Simulation summary

Q: What does PBEsol give for Sr-substituted polar orthorhombic ZrO2 with Sr on 3.12% of cation sites and 1.56% of the O sites vacant to compensate it ((001) film, 0% biaxial strain, one Zr31SrO63 SQS) (remark: not checked against measurements)?
A: The cell length a is 5.267 Å, the unit-cell parameter b is 5.056 Å and the c is 5.094 Å.

Task: estimate the ωB97M-V//ωB97X-D3(BJ) result for electron-attachment-induced CO loss from gas-phase IrCl(CO) giving IrCl⁻ (remark: not checked against measurements; a ground state's spin is unsure).
Answer: E_th (thermochemical, 0 K) 0.62 eV

Q: What does r2SCAN give for interstitial C in RhSi (P213) (remark: not checked against measurements)?
A: The E_f − E_f,min for C sites, Rh-rich limit bounded by zero native defect formation energy is 0.84 eV, the E_f − E_f,min for C sites, Si-rich limit bounded by zero native defect formation energy is 0.28 eV and the E_f − E_f,min for C sites at mid-range chemical potentials is 0.00 eV.

Task: estimate the scalar-relativistic LDA result for the krypton–tin neutral-atom pair in isolation (lowest electronic state found, head-on collision, vs. center-of-mass energy) (remark: not checked against measurements).
Answer: distance of closest approach r_0 at E = 1 eV 2.317 Å, distance of closest approach r_0 at E = 3 eV 2.093 Å, distance of closest approach r_0 at E = 10 eV 1.799 Å, distance of closest approach r_0 at E = 30 eV 1.509 Å, distance of closest approach r_0 at E = 100 eV 1.188 Å and distance of closest approach r_0 at E = 300 eV 0.926 Å

Task: estimate the rev-vdW-DF2//r²SCAN+rVV10 result for the reaction HF(g) → HF(surface, split or whole) on rearranged form of amorphous SiO2 with free OH, after adsorbing 5.5 HF per nm² (1.45 nm² cell) (remark: not checked against measurements; a rebuilt layer, which a real surface needn't reach; its edge-sharing tetrahedra may be unusually reactive; one patch of a glass that a learned potential made).
Answer: integral reaction energy at this coverage, averaged from zero coverage -1.14 eV and coverage-averaged reaction energy, 4.1 nm⁻² → this coverage -0.63 eV

Q: What does LC-ωPBE-D3(BJ)/SMD//B3LYP-D4 give for the oxidation of the Ge-Si bond in the SiGe cluster model GeH(SiH3)2-SiH3 by aqueous peracetic acid (3 additional explicit water molecules, 1 M etchant, single-step oxidation) (remark: this method missed its lab check; the change with temperature is unreliable; ωB97M-V's barriers for Ge and SiGe are far above those from measured etch rates)?
A: The log₁₀(k_TST/s⁻¹) per bond (80 °C, [etchant] = 1 M) is -7.9.

Task: estimate the rev-vdW-DF2 on r²SCAN+rVV10 geometries result for one vanadium atom on an unsupported, defect-free monolayer of GaS (remark: the same calculation in r2SCAN+rVV10 missed its lab check).
Answer: binding energy at the global-minimum site with respect to the free atom, positive if bound 2.49 eV and E_TS (through-sheet penetration, free atom = 0) -1.10 eV

Task: estimate the r²SCAN+rVV10 on rescaled r²SCAN geometries result for B bound to the Ti vacancy in TiAl (P4/mmm) (B adjacent to 4 Ti and 8 Al) (remark: not checked against measurements; run without spin, though r2SCAN would give the crystal moments).
Answer: binding energy E_b between the vacancy and the B interstitial (zero-point vibrations omitted, positive if binding is favourable) 0.33 eV

Task: estimate the r2SCAN result for an O atom (bonded to 1 In, 2 Ga and 1 Zn; to 1 In and 2 Ga without the defect; 2.99 Å from the defect) at an O vacancy holding one H (charge -1; as H on metal; the missing O was bonded to 2 In and 1 Zn; nearest metals In at 2.0 Å, Zn at 2.3 Å, In at 2.5 Å, Ga at 2.8 Å and Ga at 3.4 Å) in amorphous multicomponent oxide with In, Ga and Zn cations in a mole ratio of 3:2:1 (remark: such values missed their lab check; a learned potential made the glass; it may ionize in a larger cell; metals trap two of the electrons, and in HSE06 such forms are almost never as stable as charge +1).
Answer: nuclear quadrupole coupling constant C_Q of ¹⁷O 2.40 MHz and electric-field-gradient (EFG) asymmetry η 0.67

Q: What does HSE06 (relaxed in HSE06) give for Cl_i in amorphous InGaZnO4 with a low mass density of 5.53 g/cm³ (at a site where it rests at charge -1 as a chloride ion, with Cl bonded to Zn at 2.30 Å, Zn at 2.51 Å, In at 2.77 Å, Fermi level at the conduction band minimum, against ½Cl2) (remark: a learned potential made the glass; not checked against measurements; one site in one model)?
A: The defect formation energy E^f[X^q] for q = -1 is -0.49 eV.

Q: What does HSE06 on r²SCAN geometries give for interstitial Cu in amorphous ZnSnO3 (defect charge +2, E_F at mid-gap, mean over cells (lowest-energy site in each)) (remark: not checked against measurements; a learned potential made the glass)?
A: The E_sol vs. isolated Cu atom is -4.39 eV.

Task: estimate the DD-r²SCAN result for a pair made of P replacing C and F replacing C (P_{C}–F_{C}) in 4H-SiC (P63mc) (ground-state structure at each charge state q) (remark: not checked against measurements).
Answer: lowest of the three principal elastic dipole components, charge +2, Fermi level pinned to the VBM (positive = lattice dilation) 8.8 eV, elastic dipole P_mid (intermediate eigenvalue, positive for outward expansion of the crystal), charge +2, E_F = VBM 19.3 eV and largest principal elastic dipole component, q = +2, Fermi level referenced to and set at the VBM (positive sign for lattice dilation) 37.8 eV

Task: estimate the r²SCAN+SOC + Boltzmann transport with a constant mean free path result for Zr2Au2In (P4/mbm) (r2SCAN structure) (remark: not checked against measurements).
Answer: transverse ordinary magnetoresistance Δρ/ρ_0 (three-axis mean, B × mean free path = 100 T·nm) 2.1 %, transverse ordinary magnetoresistance Δρ/ρ_0 (three-axis mean, B × mean free path = 1000 T·nm) 55 %, orbital Δρ/ρ (B ∥ I, three-axis average, Bℓ = 100 T nm) 0.38 % and orbital Δρ/ρ (B ∥ I, three-axis average, Bℓ = 1000 T nm) 6.4 %

Q: What does PBEsol on HSE06 geometries give for an O vacancy (V_{O}) in ordered Hf0.5Zr0.5O2 (Pc) (polar orthorhombic phase, Hf and Zr in alternate (001) planes, charge +1, spin 1/2, on the O site with 1 Hf and 2 Zr at a mean 2.11 Å, about C1 symmetry, nucleus: O with 2 Zr at 2.11 to 2.36 Å and 2 Hf at 2.18 to 2.19 Å, 4.5 Å from the atom with the most spin)?
A: The ¹⁷O isotropic hyperfine coupling constant is -8.36 MHz, the A_dip(¹⁷O) (A∥ = A_iso + 2A_dip) is -3.59 MHz, the ¹⁷O NQCC is -0.85 MHz and the net unpaired spin inside the atomic Voronoi polyhedron is 0.059 electrons.

Q: What does r²SCAN+rVV10//rev-vdW-DF2 give for the reaction SiCl3I* → SiCl3* + I* on Si-terminated C54-TiSi2(111) (remark: not checked against measurements)?
A: The surface reaction energy ΔE, each adsorbate in its own cell is -1.01 eV.

Q: What does PBEsol on r²SCAN+rVV10 geometries give for W substituting for Hf at the 180° domain wall on (010) in ferroelectric orthorhombic (Pca2_1) Hf0.5Zr0.5O2 (tetragonal pattern preserved, polar layers aligned, layered cation ordering alternating along c, charge state +2, defect at (0, 0, 0) in the nonpolar parent cell, one defect per 53 Å² of wall area, wall motion with O remaining inside its cation tetrahedron) (remark: not checked against measurements)?
A: The clean-wall barrier for an equal wall area is 0.127 eV.